First-principles data

TbNbO4 [C2/c] was studied in DFT-r2SCAN, where its shear modulus equals 63 GPa and its tensile modulus equals 167 GPa.
Within r²SCAN+rVV10, Pb3TiO6 [C2/m, monoclinic] is found to have a shear modulus of 55 GPa and a tensile modulus of 147 GPa.
CrB-type SrGe [Cmcm] was studied in r²SCAN+rVV10, where its shear modulus equals 32 GPa and its tensile modulus equals 77 GPa.
LiTi3Te6 [P-3m1, trigonal] was studied in r²SCAN+rVV10, where its shear modulus equals 23 GPa and its tensile modulus equals 56 GPa.
Within DFT-r2SCAN, Hf2Cr2C3 [C2/m] is found to have a shear modulus of 146 GPa and a tensile modulus of 349 GPa.
Sc2NiGa3 [Cm, monoclinic] was studied in DFT-r2SCAN, where its shear modulus equals 59 GPa and its tensile modulus equals 149 GPa.
KAsBr4 [C2/c, monoclinic] was studied in r²SCAN+rVV10, where its shear modulus equals 7 GPa and its tensile modulus equals 18 GPa.
Within DFT-r2SCAN, TiAlGe [Cmcm] is found to have a shear modulus of 83 GPa and a tensile modulus of 202 GPa.
ordered CdSe0.2S0.8 [R3m, rhombohedral] was studied in DFT-r2SCAN, where its shear modulus equals 17 GPa and its tensile modulus equals 46 GPa.
ZnNiGeO4 [Imma, orthorhombic] was studied in r²SCAN+U, where its shear modulus equals 84 GPa and its tensile modulus equals 221 GPa.
Within r²SCAN+rVV10, RbScSe2 [R-3m] is found to have a shear modulus of 28 GPa and a tensile modulus of 71 GPa.
Ca3BiMn4O12 [Pm, monoclinic] was studied in DFT-r2SCAN, where its shear modulus equals 91 GPa and its tensile modulus equals 236 GPa.
Within r²SCAN+rVV10, Tb2FeSi2 [C2/m, monoclinic] is found to have a shear modulus of 66 GPa and a tensile modulus of 161 GPa.
Within DFT-r2SCAN, La3In5O12 [Ia-3d, cubic] is found to have a shear modulus of 53 GPa and a tensile modulus of 141 GPa.
Y2Zr2O7 [Fd-3m, cubic] was studied in DFT-r2SCAN, where its shear modulus equals 97 GPa and its tensile modulus equals 245 GPa.
Au2Ga2Sn [P63/mmc, hexagonal] was studied in DFT-r2SCAN, where its shear modulus equals 26 GPa and its tensile modulus equals 71 GPa.